HgSe2TeZn2(11-20) (P3m1), 8.4 Å film by DFT-LDA -> E_vac − E_CBM 4.55 eV